DFT results

hP16-tungsten triboride, neutral V_W center (site 2 of 2), 48 atoms per supercell
functional: HSE06
DOS near EF (about ±0.4 eV): 0.097 states/eV per atom

U2PtC2 (space group I4/mmm, no. 139)
functional: LDA
DOS near EF (about ±0.2 eV): 1.835 states/eV per atom
spin polarization P close to the Fermi level: 58.98 %
largest atomic spin magnetic moment: 0.789 Bohr magnetons

Nb5Mo4Cu(110) slab (space group P4/mmm, no. 123), film 9.1 angstroms in thickness
functional: HSE12s
work function: 4.54 eV

Hf2V2C3 (space group C2/m, no. 12), Zr_Hf center, 1 of 10 replaced
functional: r2SCAN+SOC
DOS near EF (about ±0.4 eV): 0.393 states/eV per atom

thortveitite-type scandium pyrogermanate, Re_Ge center, 1 of 6 replaced
functional: PBEsol
remark: doubtful: two programs disagree under PBEsol
ΔE_sub: 3.24 eV

ordered MoSe0.5Te1.5 (space group P1, no. 1)
functional: LDA
calculated largest Eg near the Fermi energy: 0.711 eV
calculated E_LUMO − E_HOMO: 0.711 eV

Li2EuGeS4(100) slab (space group I-42m, no. 121), film 9.7 angstroms in thickness
functional: r2SCAN
largest atomic spin magnetic moment: 6.909 Bohr magnetons

MoN2 (space group P-6m2), (11-20) surface, 11.5 Å film
functional: r2SCAN
surface energy γ: 3.27 J/m²

HfSnS4 (space group C2/m, no. 12), As_S center (next to 2 Hf and 1 Sn), 1 of 24 replaced
functional: r2SCAN+D3(BJ)
length of lattice vector a: 12.02 Å
b: 3.667 Å
c-axis length: 6.387 Å
average of the 3 shortest interatomic distances from the doping site: 2.705 Å
atomic volume change ΔΩ/Ω0: 0.297 %

Mg2Pd5Al(100) slab (space group Pbam, no. 55), film 8.1 angstroms in thickness
functional: vdW-DF2
DOS near EF (about ±0.2 eV): 0.382 states/eV per atom

ScSeCl (space group Pmmn, no. 59), two-dimensional structure, 2-layer slab
functional: GW (G0W0 from r2SCAN)
calculated smallest direct gap: 3.345 eV

In4N3As (space group Pmm2, no. 25), Ge_In center (next to 2 N), 1 of 16 replaced
functional: OFR2
DOS near EF (about ±0.4 eV): 0.086 states/eV per atom

MnCu2Ga (space group Fm-3m), (110) surface, 4.1 Å film
functional: PBEsol+DMFT
maximum long-time d-shell magnetic moment in the paramagnetic phase: 3.812 Bohr magnetons
largest instantaneous d-shell magnetic moment: 3.896 Bohr magnetons

ordered ZnS0.25Se0.75 (space group P3m1, no. 156)
functional: PBEsol
V/N: 21.6 Å^3/atom

MgZn2Se2Te(100) slab (space group Imm2, no. 44), film 6.2 angstroms in thickness
functional: PBEsol
ionization energy: 5.62 eV

ordered CdS0.25Te0.75 (space group Pmm2, no. 25), Cl_S center, 1 of 4 replaced
functional: HSE06
ΔE_sub: 0.74 eV

HgI2 (space group I41/amd), sheet, 1 layer
functional: r2SCAN+D3(BJ)
hole effective mass (harmonic mean over directions): 0.740 m0

Nb5Te4 (space group I4/m), Rh substituting for Nb (12-fold site), 1 in 15
functional: PBEsol
DOS near EF (about ±0.4 eV): 0.534 states/eV per atom

RuFeP4(110) slab (space group P2/m, no. 10), film 7.3 angstroms in thickness
functional: r2SCAN
surface energy γ: 1.64 J/m²

Ca2YAg (space group P4mm), neutral Y vacancy, 32-atom cell, from the pure elements
functional: MS-B86bl
remark: doubtful: it includes the strain energy of another functional's geometry
formation energy: 1.09 eV

TiVN (space group P3m1), (11-20) surface, 7.2 Å film
functional: r2SCAN
remark: doubtful
surface energy γ: 2.87 J/m²

Ir3Rh5(110) slab (space group P4/mmm, no. 123), film 3.8 angstroms in thickness
functional: optB88-vdW
remark: doubtful: it includes the strain energy of another functional's geometry
surface energy γ: 2.86 J/m²

CdZn2S3 (space group Cm, no. 8), Al_Cd center (site 2 of 2), 1 of 6 replaced
functional: r2SCAN+D3(BJ)-ATM
ΔE_sub: 0.44 eV

Ca4CdAu3Zn8 (space group Cm, no. 8)
functional: MACE-MPA-0 (machine-learned potential)
ΔHf: -0.42 eV atom⁻¹